First-principles data

At the r2SCAN meta-GGA level, BiCa2LiO (space group P4/mmm, no. 123) shows a direction-averaged hole mass m_h (harmonic mean) of 0.132 mₑ.

According to DFT (PBEsol), La2ZnAgGe2 (space group P-6m2) has a density of states N(E) averaged over approximately E_F ± 0.2 eV of 0.797 states/eV per atom, a VRH shear modulus G of 37.18 GPa, a VRH-averaged elastic modulus E of 95.55 GPa, an elastic constant C11 of 156.7 GPa, an elastic constant C12 of 45.36 GPa and an elastic constant C13 of 61.62 GPa.

According to DFT (PBEsol), silver hexafluoroantimonate (AgSbF6) (space group R-3, no. 148) (at p = 12 GPa) (remark: doubtful) has a computed band-gap energy of 1.3 eV.

At the r2SCAN+D3(BJ) level, TaNbPt3 (space group Cmcm) (remark: doubtful) shows a density of states N(E) averaged over approximately E_F ± 0.2 eV of 0.557 states/eV per atom.

At the TASK level, PbSn4Te5 (space group C2/m, no. 12) shows a computed band-gap energy of 0.7 eV.

At the HSE06 hybrid DFT level, As2In2KORb (space group Cm, no. 8) shows a Γ-point frequency of the computational cell's topmost phonon branch of 590.7 cm^-1 and a Rb2In2As2O–K2In2As2O mixing energy (C2/m endmembers as reference) of 1.401 meV/atom.

According to MACE-MPA-0 (machine-learned potential), Ba2O6PbSn (space group C2/m, no. 12) (remark: without LO-TO splitting) has an ω_max(Γ) of 638 cm^-1.

According to DFT (PBEsol), In3AlP4 (space group I-42m) (remark: without LO-TO splitting) has an ω_max(Γ) of 414 cm^-1.